Simulation summary

- AgCdHgBSe4 (I-4, tetragonal): r²SCAN volume 24 Å³/atom
- CsCl-type strontium monotelluride, under 1 GPa: LDA volume 31 Å³/atom
- La2InO2 (I4/mmm, tetragonal): r²SCAN volume 25 Å³/atom
- CdZn4S2Se3 (R3m, rhombohedral): Stillinger-Weber (force field) volume 23 Å³/atom
- AgI3 (R-3m, rhombohedral), under 6 GPa: PET-OMAD-S+D3(BJ) (machine-learned potential) volume 30 Å³/atom
- OsRuRh8 (P2/m), -1% biaxial strain in the (100) plane: r²SCAN volume 14 Å³/atom
- Hf3GeO (Cmcm), -2.4% uniaxial strain along [100]: r²SCAN volume 16 Å³/atom
- NbZrW2C4 (P-1): r²SCAN volume 11 Å³/atom